PBEsol run on Li2SbNbO6 (space group R-3), +2% uniaxial strain along [11-20], other dimensions held finished: ΔE vs. the undeformed cell = 3.480 meV atom⁻¹, σ_uniaxial (tensile > 0) = 5.254 GPa
PBEsol run on ZrGeO4 (space group I-4m2), +3% biaxial strain parallel to (110), zero out-of-plane strain finished: ΔE vs. the undeformed cell = 25.51 meV atom⁻¹, average of the two in-plane principal stresses (tension taken as positive) = 10.61 GPa
r2SCAN run on SnSi7 (space group Pm), +1.5% biaxial strain in the (100) plane finished: ΔE vs. the undeformed cell = 6.338 meV atom⁻¹, average of the two in-plane principal stresses (tension taken as positive) = 3.033 GPa
Stillinger-Weber (force field) run on wurtzite GaN (space group P6_3mc), (0001)-plane biaxial strain: -1.5% finished: ΔE vs. the undeformed cell = 6.690 meV atom⁻¹, average of the two in-plane principal stresses (tension taken as positive) = -6.317 GPa
PET-OMAD-S (machine-learned potential) run on Ta2WC3 (space group C2/m), -2.4% uniaxial strain parallel to [010] finished: ΔE vs. the undeformed cell = 6.760 meV atom⁻¹, σ_uniaxial (tensile > 0) = -8.548 GPa
r2SCAN run on GeSi5 (space group I-4m2), -2.25% biaxial strain in the (001) plane finished: ΔE vs. the undeformed cell = 12.18 meV atom⁻¹, average of the two in-plane principal stresses (tension taken as positive) = -4.338 GPa
r2SCAN run on PbSn4Se5 (space group I4/mmm), (001)-plane biaxial strain: +2.4% (remark: doubtful) finished: ΔE vs. the undeformed cell = 12.55 meV atom⁻¹
PBE+D3 run on trigonal Se, (11-20)-plane biaxial strain: +3.6% finished: ΔE vs. the undeformed cell = 10.91 meV atom⁻¹, average of the two in-plane principal stresses (tension taken as positive) = 2.058 GPa
PBE run on Hf2ZrTiO8 (space group Cmm2), uniaxial ε_[100] = -3%, ε_⊥ = 0 (remark: doubtful) finished: ΔE vs. the undeformed cell = 15.99 meV atom⁻¹
rigid-ion Morse (force field) run on ordered Mg0.5Zn0.5O (space group R3m), -4.5% biaxial strain parallel to (0001), zero out-of-plane strain finished: ΔE vs. the undeformed cell = 52.46 meV atom⁻¹, average of the two in-plane principal stresses (tension taken as positive) = -17.35 GPa
MACE-MPA-0 (machine-learned potential) run on rutile GeO2 (space group P4_2/mnm), (110)-plane biaxial strain: +1.5% finished: ΔE vs. the undeformed cell = 7.618 meV atom⁻¹, average of the two in-plane principal stresses (tension taken as positive) = 8.120 GPa
PET-OMAD-S (machine-learned potential) run on AuAg3In (space group R3m), (0001)-plane biaxial strain: +3% finished: ΔE vs. the undeformed cell = 11.13 meV atom⁻¹, average of the two in-plane principal stresses (tension taken as positive) = 3.058 GPa
Buckingham (force field) run on rutile TiO2, +1% uniaxial strain parallel to [100] finished: ΔE vs. the undeformed cell = 0.486 meV atom⁻¹, σ_uniaxial (tensile > 0) = 1.530 GPa
rev-vdW-DF2 run on 1T-SnSe2 (space group P-3m1), (0001)-plane biaxial strain: +1.5% finished: ΔE vs. the undeformed cell = 3.429 meV atom⁻¹, average of the two in-plane principal stresses (tension taken as positive) = 1.214 GPa
PET-MAD-S 1.6 (machine-learned potential) run on ZrTiN2 (space group P4/mmm), +1.5% uniaxial strain along [001] finished: ΔE vs. the undeformed cell = 3.384 meV atom⁻¹, σ_uniaxial (tensile > 0) = 6.617 GPa
PBE run on MnPt6Ni5 (space group P4/mmm), -1% biaxial strain in the (001) plane (remark: doubtful) finished: ΔE vs. the undeformed cell = 1.929 meV atom⁻¹
PET-OMat-S (machine-learned potential) run on rock-salt LaTe (space group Fm-3m), +1.5% biaxial strain in the (110) plane finished: ΔE vs. the undeformed cell = 3.571 meV atom⁻¹, average of the two in-plane principal stresses (tension taken as positive) = 1.098 GPa
rigid-ion Morse (force field) run on SiZrO4 (space group I-4m2), (001)-plane biaxial strain: -3.6% (remark: doubtful: it relaxed to a cell whose proportions differ from the given one's by over 8%) finished: ΔE vs. the undeformed cell = 38.46 meV atom⁻¹, average of the two in-plane principal stresses (tension taken as positive) = -14.62 GPa
PBEsol run on ScZnInO4 (space group R3m), [0001], [11-20] shear strain component = +1.5% finished: ΔE vs. the undeformed cell = 0.461 meV atom⁻¹, tangential stress = 0.777 GPa
rigid-ion Morse (force field) run on SiO2 (space group P3_121), (0001)-plane biaxial strain: +1.2% finished: ΔE vs. the undeformed cell = 1.032 meV atom⁻¹, average of the two in-plane principal stresses (tension taken as positive) = 1.050 GPa
PET-OMAD-S+D3(BJ) (machine-learned potential) run on RuO4 (space group C2/c), +0.8% uniaxial strain along [001] finished: ΔE vs. the undeformed cell = 0.096 meV atom⁻¹, σ_uniaxial (tensile > 0) = 0.200 GPa
PET-OMat-S (machine-learned potential) run on Zr3Ag4Ge2 (space group P-62m), -3% biaxial strain in the (0001) plane, other dimensions held finished: ΔE vs. the undeformed cell = 27.32 meV atom⁻¹, average of the two in-plane principal stresses (tension taken as positive) = -8.455 GPa
SevenNet-0 (machine-learned potential) run on MnGeN2 (space group P3m1), (0001)-plane biaxial strain: +1% (remark: not the ground state) finished: ΔE vs. the undeformed cell = 1.011 meV atom⁻¹, average of the two in-plane principal stresses (tension taken as positive) = 1.350 GPa
rev-vdW-DF2 run on HfSSe (space group P2/m), -1.5% biaxial strain in the (100) plane finished: ΔE vs. the undeformed cell = 5.377 meV atom⁻¹, average of the two in-plane principal stresses (tension taken as positive) = -2.486 GPa
LDA run on RbBr (space group Pm-3m), [001], [110] shear strain component = +4.5% finished: ΔE vs. the undeformed cell = 2.245 meV atom⁻¹, tangential stress = 0.516 GPa
PET-OMat-S (machine-learned potential) run on La2NiO4 (space group Fmmm), +3% shear strain between [110] and [001] finished: ΔE vs. the undeformed cell = 2.465 meV atom⁻¹, tangential stress = 1.893 GPa
PBEsol run on Co3Ag (space group Pmmm), (001)-plane biaxial strain: -1.5% (remark: doubtful) finished: ΔE vs. the undeformed cell = 4.524 meV atom⁻¹
PBE run on CsI (space group Fm-3m), (111)-plane biaxial strain: +1% finished: ΔE vs. the undeformed cell = 0.406 meV atom⁻¹, average of the two in-plane principal stresses (tension taken as positive) = 0.106 GPa
PBE run on CeNi4Si (space group Cmmm), +1.5% biaxial strain parallel to (001), zero out-of-plane strain finished: ΔE vs. the undeformed cell = 6.187 meV atom⁻¹, average of the two in-plane principal stresses (tension taken as positive) = 4.531 GPa
SevenNet-l3i5 (machine-learned potential) run on spinel Sc2MnSe4, uniaxial ε_[001] = -4.5%, ε_⊥ = 0 finished: ΔE vs. the undeformed cell = 11.55 meV atom⁻¹, σ_uniaxial (tensile > 0) = -3.186 GPa
SevenNet-0 (machine-learned potential) run on MgZnSnO4 (space group Imma), +3% biaxial strain in the (001) plane finished: ΔE vs. the undeformed cell = 9.448 meV atom⁻¹, average of the two in-plane principal stresses (tension taken as positive) = 4.013 GPa
SCAN run on YAlO3 (space group R32), -3% uniaxial strain along [0001] finished: ΔE vs. the undeformed cell = 5.648 meV atom⁻¹, σ_uniaxial (tensile > 0) = -5.291 GPa